DFT results

We ran PBEsol at r2SCAN's lattice on O(N) in wurtzite AlN (charge -1, Cs symmetry) and found that its bond length O-Al (the shortest at the defect) is 1.758 Å.